DFT-HSE06 predicts that Au1 Ni2 Sn1 (space group Fm-3m) has a DOS near EF (about ±0.2 eV) of 0.356 states/eV per atom, a mean magnitude of the group velocity on the Fermi surface of 10.04 10⁵ m/s, an isotropic shear modulus μ (Hill approximation) of 32.79 GPa, a modulus of elasticity (Hill average) of 92.26 GPa, a C11 of 178.9 GPa and a C12 of 158.5 GPa.
DFT-PBEsol gives As3 Ba2 In2 P1 Sr1 (space group Cm) an E_f of -0.84 eV/atom.